Simulation summary

| Formula | Symmetry | Case | Theory | Remark | Result | experiment |
|---|---|---|---|---|---|---|
| orthorhombic CdAs | Pbca | - | PET-OMAD-S (machine-learned potential) | - | formation energy -0.05 eV per atom | - |
| tetragonal La$_{2}$ScAlO$_{6}$ | P4/mmm | under an applied pressure of 8 GPa | r2SCAN | - | m$_{h}$* (harmonic average over directions) 0.750 mₑ | - |
| Ba2BiTaO6 | R-3 | +2% biaxial strain in the (0001) plane | PET-MAD-S 1.6 (machine-learned potential) | - | strain energy 8.842 meV/atom; average in-plane normal stress (+ tensile, − compressive) 4.491 GPa | - |
| Pt5PdGe2Si | Amm2 | - | PBE | doubtful: it includes the strain energy of another functional's geometry | formation energy -0.48 eV per atom | - |
| W5Co | Cmmm | at 2.5 GPa | PBEsol | - | volume per atom 14.8 Å³/atom | - |
| tetragonal SrLaGaO$_{4}$ | I4mm | - | r2SCAN | - | volume per atom 13.4 Å³/atom | - |
| rhombohedral PbBi$_{2}$TiO$_{6}$ | R3 | +2% biaxial strain in (0001), no Poisson relaxation | PBEsol | - | average nearest-neighbor distance 2.111 Å; smallest first-neighbour distance of oxygen 1.897 Å; distance from O to its farthest first-shell neighbor 2.676 Å | - |
| tetragonal Hf$_{4}$NbN$_{5}$ | I4/mmm | +3% (001) biaxial strain | PET-OMat-S (machine-learned potential) | - | strain energy 34.22 meV/atom; average in-plane normal stress (+ tensile, − compressive) 14.80 GPa | - |
| orthorhombic Cu$_{3}$Al | Pmmn | +0.5% (010) biaxial strain | PBE | - | cell length a 4.262 Å; lattice constant b 5.183 Å; cell length c 4.566 Å; mass density 7.166 g/cm³; average nearest-neighbor distance 2.588 Å; smallest first-neighbour distance of aluminum 2.591 Å | - |
| HgGe2Br6 | P-3m1 | - | rVV10 | doubtful | m$_{h}$* (harmonic average over directions) 1.363 mₑ | - |
| orthorhombic Cs$_{2}$MnTe$_{2}$ | Ibam | ε_[010] = -4.5%, uniaxial | LDA | - | calculated band-gap energy 1.11 eV | - |
| cubic CuCl$_{2}$ | Fm$\bar{3}$m | - | PBE+D3(BJ) | - | mass density 3.956 g/cm³; average nearest-neighbor distance 2.637 Å; cell length a 6.089 Å; min. NN distance for Cu 2.637 Å | CuCl2 (phase not stated): density = 3.4 g/cm³ (monoclinic) |
| Lu2FeGa8 | P4/mmm | - | PW91 | - | volume per atom 17.6 Å³/atom | - |
| orthorhombic ordered Ba$_{0.5}$Sr$_{0.5}$Hf$_{0.5}$Ti$_{0.5}$O$_{3}$ | Pmm2 | -1.5% (001) biaxial strain | LDA | - | cell length a 5.542 Å; lattice constant b 5.546 Å; cell length c 4.105 Å; mass density 7.205 g/cm³; average nearest-neighbor distance 2.078 Å; smallest first-neighbour distance of hafnium 2.020 Å | - |
| trigonal HfSSe | P3m1 | - | PBE+D3(BJ) | - | volume per atom 23.2 Å³/atom | - |
| rhombohedral Ni$_{3}$In$_{2}$PBr | R3m | - | PBEsol | - | bulk modulus K 86 GPa | - |